With DFT (PBEsol), we obtain for Mg2GeS4 [P-3m1, No. 164] an elastic Debye temperature of 366.5 K.
With DFT-LDA, we obtain for WRuCoAl [Pmmm] an elastic Debye temperature of 356.3 K.
Calculations on NbCu2 [I4/mmm] with DFT (PBEsol) yield an elastic Debye temperature of 365.9 K.
With DFT (PBEsol), we obtain for RaAgSF [P4/nmm] an elastic Debye temperature of 223.4 K.
Calculations on ordered Cs0.5Rb0.5MgSb0.75As0.25 [I4mm, No. 107] with HISS yield an elastic Debye temperature of 187.6 K.
With DFT (PBEsol), we obtain for HfZr2Ru4Ge4 [Immm] an elastic Debye temperature of 361.1 K.
Calculations on TaB [Pnma, No. 62] with r2SCAN meta-GGA yield an elastic Debye temperature of 588.4 K.
Calculations on Al2TiN3 [Cmmm, No. 65] (on the lattice of Sc2TiN3) with r2SCAN meta-GGA yield an elastic Debye temperature of 715.1 K.
Calculations on Pb2HgS2Cl2 [C2/m, No. 12] with r²SCAN+rVV10 yield an elastic Debye temperature of 144.6 K.
With DFT (PBEsol), we obtain for Hf3Nb4N7 [C2/m, No. 12] an elastic Debye temperature of 552.5 K.
Calculations on NaHSe [P2_1/m, No. 11] with HSE06 hybrid DFT yield an elastic Debye temperature of 195.0 K.
Calculations on Mo3Rh4Co [Cmm2, No. 35] with DFT (PBEsol) yield an elastic Debye temperature of 442.7 K.
With SOGGA, we obtain for VRhTe [F-43m, No. 216] an elastic Debye temperature of 227.8 K.
Calculations on ordered MgPbP1.5As0.5 [C2, No. 5] (on the lattice of Mg2Sn2P3As) with r2SCAN meta-GGA yield an elastic Debye temperature of 240.7 K.
With DFT (PBEsol), we obtain for GaBP2 [R3m, No. 160] an elastic Debye temperature of 596.4 K.
With PET-MAD-S 1.6 (machine-learned potential), we obtain for ordered KIn0.5Ga0.5Te2 [C2, No. 5] an elastic Debye temperature of 145.3 K.
Calculations on Fr3HCl2 [P-3m1, No. 164] with HSEsol yield an elastic Debye temperature of 106.7 K.
Calculations on Pd2Sn [Cmc21] with DFT (PBEsol) yield an elastic Debye temperature of 250.4 K.
Calculations on HfS [P6_3/mmc, No. 194] with r2SCAN meta-GGA yield an elastic Debye temperature of 396.4 K.
With DFT-LDA, we obtain for 2H-SiC an elastic Debye temperature of 1175 K. As measured, SiC (3C, F-43m) has a Debye temperature of 1200 K (300 K).
With HSE06 hybrid DFT, we obtain for W2Ru5Co [Amm2, No. 38] an elastic Debye temperature of 508.8 K.
With HSE06 hybrid DFT, we obtain for wurtsalt ZnZrN2 an elastic Debye temperature of 552.5 K.
Calculations on Li2NbVSe4 [P-6m2, No. 187] with DFT (PBEsol) yield an elastic Debye temperature of 379.3 K.
Calculations on Sc2SbSe [Pmmn, No. 59] with r2SCAN meta-GGA yield an elastic Debye temperature of 352.4 K.